First-principles data

HLE17 run on Bi2Sb4Se3Te6 in P3m1 finished: calculated largest eigenvalue gap in the neighborhood of the Fermi level = 0.342 eV, calculated energy gap between occupied and unoccupied states = 0.342 eV
r2SCAN run on calcium ruthenium oxide Ca2Ru3O8 in P1, vanadium atom occupying a Ru lattice site (site 2 of 3), 1/6 substitution finished: energy of substitution = -5.1 eV
HLE16 run on Zr2N2O in I4/mmm, (100)-oriented surface, 12.0 Å thick layer finished: ionization potential (IP) = 5.8 eV
HSE06 run on D024 TiPd3 in P63/mmc, Au substituting for Pd (site 1 of 2), 2.78% Au finished: electronic density of states near the Fermi level (within about 0.4 eV) = 0.305 states/eV per atom
r2SCAN+D3(BJ) run on lithium niobite (LiNbO2) in R3m, (11-20)-oriented surface, 8.7 Å thick layer finished: electron affinity (EA) = 2.7 eV
PET-OMat-S+D3(BJ) (machine-learned potential) run on stannite copper cadmium germanium sulfide, (100)-oriented surface, 10.9 Å thick layer finished: E_surf = 1.0 J/m2
r2SCAN+D3(BJ) run on GaAl2N2P in P3m1, (11-20) surface, 6.7 Å film finished: E_surf = 1.0 J/m2
r2SCAN-L run on In4Ga2Te3Se3 in P3m1 finished: calculated largest eigenvalue gap in the neighborhood of the Fermi level = 0.596 eV, calculated energy gap between occupied and unoccupied states = 0.596 eV
HSE06 run on calcium indium titanium oxide CaIn2TiO6 in R3, neutral Ti vacancy defect (VTi), 40-atom supercell, referenced to the pure elements (remark: doubtful: it includes the strain energy of another functional's geometry) finished: E_form = 16.9 eV
PBEsol run on mercury gallium selenide HgGa2Se2 in C2/m, (010)-oriented surface, 7.5 Å thick layer finished: E_surf = 0.5 J/m2
optB86b-vdW run on Ti6Ir7Al16 intermetallic in Fm-3m, Au atom occupying an Ir lattice site (AuIr) (site 1 of 2), 1/7 substitution (remark: doubtful: it includes the strain energy of another functional's geometry) finished: energy of substitution = 0.9 eV
PBEsol run on strontium cobalt platinum nitride Sr2CoPtN in P4/mmm, neutral Sr-on-Pt antisite (SrPt), 30-atom supercell, referenced to the pure elements finished: E_form = 1.5 eV
LDA run on Li2ZrO3 in Cmmm, (010) surface, 9.5 Å film finished: electron affinity (EA) = 2.6 eV
PET-MAD-S 1.6 (machine-learned potential) run on Pt3Ag5 intermetallic in P4/mmm, neutral Ag vacancy defect (VAg) (site 1 of 3), 32-atom supercell, Pt-rich conditions finished: E_form = 0.8 eV
PBEsol run on Mo9Pt2Ag in P2/m, W substituting for Mo (site 2 of 4), 1 in 18 finished: energy of substitution = 0.1 eV
HSE06 run on karelianite (divanadium trioxide) finished: electronic density of states near the Fermi level (within about 0.4 eV) = 0.009 states/eV per atom, maximum local spin moment = 1.666 Bohr magnetons; vs lab value: ordered moment = 1.2 μB (for V)
PBEsol run on LaYPd2In4 intermetallic in Amm2, (010)-oriented surface, 9.1 Å thick layer finished: work function Φ = 3.9 eV
WC run on Hf2Zr7 intermetallic in P-62m, (10-10)-oriented surface, 22.4 Å thick layer finished: electronic density of states near the Fermi level (within about 0.2 eV) = 1.297 states/eV per atom
MACE-MPA-0 (machine-learned potential) run on Sr2ZnSeO6 in Fm-3m finished: E_form = -1.9 eV per atom
PET-OMat-S (machine-learned potential) run on BaCa3Mg4P4H4 in I4mm finished: E_form = -0.8 eV per atom
r2SCAN+rVV10 run on CuBC4N4 in P-43m, W substituting for Cu, 1 in 4 finished: calculated largest eigenvalue gap in the neighborhood of the Fermi level = 0.999 eV, calculated energy gap between occupied and unoccupied states = 0.000 eV
r2SCAN run on chromium mercury oxide CrHg5O6 in C2/c, Ag atom occupying a Hg lattice site (AgHg) (site 1 of 3), 1/10 substitution finished: net μ_spin per cell = 0.999 Bohr magnetons, maximum local spin moment = 0.423 Bohr magnetons
r2SCAN run on barium niobium oxide Ba2Nb2O7 in Cmc21, Sn atom occupying a Nb lattice site (SnNb) (6-fold site), 1/8 substitution finished: net μ_spin per cell = 1 Bohr magnetons, maximum local spin moment = 0.491 Bohr magnetons
PBEsol run on ZrFeCo4 intermetallic in F-43m finished: magnetic moment per atom = 1.2 μB/atom